First-principles data

Calculations on the ligand transfer F* + AlCl2(CH3) → Cl* + AlFCl(CH3), which hands Cl to a top Hf atom (originally bonded to 6 F) on (100) HfF4 (1.52 nm² cell) with r2SCAN+rVV10 yield a vibrational zero-point correction to ΔE‡, relative to the first structure on the path of -0.01 eV, a difference in zero-point vibrational energy between the transition state and the separated reactants of 0.05 eV, a ZPE contribution to the adsorption energy of the unreacted adsorbed state of 0.07 eV and a reaction ZPE change, ΔZPE_rxn (separated products minus separated reactants) of 0.00 eV.
Calculations on an additional He atom in a-TaN (in one cell, at the most stable site, with nearby atoms N 2.38, N 2.52, N 2.53, N 2.58, Ta 2.64, N 2.67, N 2.70, Ta 2.77, Ta 2.87, Ta 3.02, Ta 3.12, Ta 3.12, Ta 3.18, Ta 3.35, Ta 3.36 Å away) with r2SCAN (remark: a learned potential made the glass) yield a He Bader charge of -0.07 e, an est. partial vol. of He of 2.0 Å^3 and a displacement of the most displaced host atom (N) of 0.05 Å.
With ωB97X-D3(BJ), we obtain for the reactant complex of the gas-phase reaction MoCp2 + B(OH)(OSiH3)2 → MoH(OB(OSiH3)2)Cp2 (triplet; second reactant: a molecular model of boron's hydroxyl; surface modeled: silica) an entropy change from the isolated reactants at 298 K and 1 bar of -158.7 J/(mol K), a Hirshfeld partial charge summed over the first reactant's atoms of 0.08 e and a net unpaired spin population on the atoms from the first reactant of 1.97.
Calculations on an ordered monolayer of the thiol C8H18S (R-SH → RS* + ½ H2, R = octyl) on unmodified ruthenium (10-10) (4.36 molecules per nm², 1 per cell) with BEEF-vdW on rev-vdW-DF2 geometries (remark: this kind of calculation missed its lab check; such changes were mostly too negative) yield a work function change upon coating of -0.92 eV.
Calculations on the complex formed by substitutional Mn on the Ga site and a N vacancy (Mn_Ga–V_N) in alpha-GaN (charge 0, spin 5/2, about Cs symmetry, nucleus: Ga with 4 N at 1.92 to 1.96 Å, 3.29 Å from the atom with the most spin, mean of 2 alike) with PBEsol on HSE06 geometries (remark: the isotropic part lacks core polarization) yield a ⁶⁹Ga isotropic hyperfine coupling of 13.2 MHz and a dipolar hyperfine coupling T(⁶⁹Ga) (A∥ = A_iso + 2T) of 0.73 MHz.
With ωB97M-V//ωB97X-D3(BJ), we obtain for the gas-phase dissociation CoH(iPr-amd)⁻ → CoH⁻ + iPr-amd (iPr-amd: N,N'-diisopropylacetamidinato) (remark: not checked against measurements; a ground state's spin is unsure) an E_diss at 0 K of 3.68 eV.
Calculations on the reaction Mo(CH2CHCH2)Cp(CO)2* → MoCp(CO)2* + CH2CHCH2* on Mo(110) precovered with 4.6 NH per nm² (1.75 nm² cell) with RPBE//rev-vdW-DF2 (remark: the barrier may be too high, as the path starts above the reactants' lowest state; the saddle has no imaginary mode on a rigid slab) yield an activation barrier relative to the adsorbed reactant of 0.40 eV and an apparent activation barrier, referenced to the gas-phase reactant of -1.35 eV.
Calculations on HBr on Cl- and NH-terminated β-Si3N4(0001) (6.0 and 6.0 per nm², respectively) (coverage 0.67 per nm², intact) with RPBE-D3//r2SCAN+rVV10 (remark: not checked against measurements) yield an adsorbate binding energy E_b (more negative = stronger binding) of -0.17 eV.
Calculations on the band of the skeletal bend at Si bonded to two C, N and O (mixed with the Si-N stretch of N bonded to two C and Si; skeletal bend at N bonded to two C and Si; one mode per cell) at the reacting site after the step O-H* + SiMe3(NC4H8) → O-SiMe2(NC4H8)* + CH4 on SiO2(101) (α-cristobalite, 4.9 single silanols/nm²) (1.6 nm² cell) with rev-vdW-DF2 (remark: such values missed their lab check in r2SCAN+rVV10; the product may have lower forms; less sure, as it couples to atoms that were held) yield a harmonic vibrational wavenumber ν̃ of 428 cm-1.
With rev-vdW-DF2//r2SCAN+rVV10, we obtain for the reaction ZrH3* + F* → Zr vacancy + ZrH3F(g) at a top Zr atom (originally bonded to 6 F; already out on the surface, 6.4 Å from its lattice site) on fluorinated monoclinic ZrO2(-111), with 18.0 F per nm² (in a rebuilt form of the surface, 1.33 nm² cell) (remark: not checked against measurements; includes a rearrangement of the surface; the surface has many rebuilt forms, and lower ones may exist; the surface is metastable, as it has a lower form) an E_des(etch product) of 3.36 eV.
Calculations on the dissociation of adsorbed Pt(CH3) into adsorbed Pt(CH2) and H on Pt(111) with r2SCAN+rVV10//rev-vdW-DF2 (remark: the same calculation in rev-vdW-DF2 missed its lab check; the barrier may be too low, as DFT didn't follow the whole path) yield an activation barrier relative to the adsorbed reactant of 0.79 eV.
With HSE06, we obtain for the complex formed by substitutional La on the Hf site and substitutional Nb on the Hf site (La_Hf–Nb_Hf) in monoclinic HfO2 (charge +1, spin 1/2, about C1 symmetry, nucleus: Hf with 7 O at 2.00 to 2.42 Å, 2.2 Å from the atom with the most spin) (remark: the isotropic part lacks core polarization) a smallest-magnitude principal value of the ¹⁷⁷Hf hyperfine tensor of -22.9 MHz, a principal component of A(¹⁷⁷Hf) with the second-largest magnitude of -24.9 MHz and a ¹⁷⁷Hf principal hyperfine coupling constant (largest in magnitude) of -26.9 MHz.
Calculations on an ordered monolayer of the phosphonic acid C11H23O3P (R-PO(OH)2 → RPO3H* + ½ H2, R = undec-10-enyl) on unmodified copper (100) (5.26 molecules per nm², 2 per cell) with optB88-vdW on rev-vdW-DF2 geometries (remark: this kind of calculation missed its lab check; such changes were mostly too negative; noisy by about 0.05 eV; a proton has passed between the heads, so the equation gives their average form) yield a work function change upon coating of -0.51 eV.
With r2SCAN, we obtain for Pt migration by the interstitial mechanism in V2AlC (P63/mmc) (remark: not checked against measurements) an E_m in the (001) plane of 0.34 eV, an E_m (3D), upper bound of 9.88 eV and a solution energy at the highest saddle point, relative to bulk Pt of 2.00 eV.
Calculations on Cu(iPr-amd) adsorbed on Al/Cu-terminated θ-CuAl2(101) (iPr-amd: N,N'-diisopropylacetamidinate) with RPBE//rev-vdW-DF2 (remark: the same calculation in rev-vdW-DF2 missed its lab check) yield an adsorption energy ΔE_ads (exothermic negative) of -2.66 eV and an E_f (vs. Cu(s), CH4(g), NH3(g), H2(g)) of 8.21 eV.
With transition-state theory on HSE06-D3(BJ)//r2SCAN+rVV10 with a ωB97M-V cluster correction, we obtain for the reaction CH3(g) + H* → CH4(g) (abstraction by a radical) at a surface Si atom on (111) face of silicon capped with hydrogen atoms (1.15 nm² cell) (remark: r2SCAN+rVV10 missed its lab check on barriers) a log10 r (r in s⁻¹ per free site), from the gas phase at 1 Torr and 400 °C of 3.4, a log10 r (r in s⁻¹ per free site), from the gas phase at 1 Torr and 600 °C of 3.6, a log10 r (r in s⁻¹ per free site), from the gas phase at 1 Torr and 800 °C of 3.8 and a log10 r (r in s⁻¹ per free site), from the gas phase at 1 Torr and 1000 °C of 4.0.